Formula & Symmetry & System & Method & Remark & Result \\
\hline
GaInO4Zn & P2/m & Vac_{In}–Ga_{Zn}, with its cations ordered, in its lowest form at each charge & DD-r2SCAN & not checked against measurements & relaxation volume in charge state -1 with the Fermi level at the valence band maximum -0.3 Å^3; relaxation volume at charge -1, Fermi level at the bottom of the conduction band -4.0 Å^3 \\
diamond cubic Si & - & Ge_{i} defect, in its lowest form at each charge & HSE06 & - & relaxation volume in charge state 0 15.3 Å^3; biaxial strain coefficient of the defect formation energy ((001) plane, tensile positive), lowest value over all orientations, charge state 0 -150 meV/%; max. slope of formation energy vs. (001) biaxial tensile strain across orientational variants of the defect, charge 0 -102 meV/%; strain derivative of the defect formation energy for uniaxial stress along [110] (tensile strain positive), charge state 0, minimum over defect orientations -130 meV/%; rate of change of the formation energy with uniaxial-stress tensile strain along [110], q = 0, highest value over orientations -11 meV/% \\
zinc-blende AlAs & F-43m & Vac_{As}–Vac_{Al}, in its lowest form at each charge & r²SCAN & not checked against measurements & relaxation volume in charge state +1 with the Fermi level at the valence band maximum 2.9 Å^3; relaxation volume at charge +1, Fermi level at the bottom of the conduction band -0.3 Å^3; lowest (most negative or least positive) strain derivative of the formation energy among defect orientations, (001) biaxial tension, charge state +1, Fermi level at the valence band maximum -50 meV/%; maximum dE_f/dε over defect orientations for biaxial tensile strain in the (001) plane, q = +1, E_F at the VBM 4 meV/%; dE_f/dε for uniaxial stress ∥ [110] (ε > 0 in tension, q = +1, E_F = E_VBM, min. over orientations) -48 meV/%; maximum strain derivative of the defect formation energy over orientations, uniaxial tension along [110], charge state +1, Fermi level at the VBM 9 meV/% \\
zinc-blende AsGa & - & Al_{i} defect, in the lowest form on its migration path & HSE06 & a rival form or path lies close; the same calculation in r2SCAN missed its lab check & relaxation volume in charge state +1 with the Fermi level at the valence band maximum 20.3 Å^3; relaxation volume at charge +1, Fermi level at the bottom of the conduction band 39.1 Å^3 \\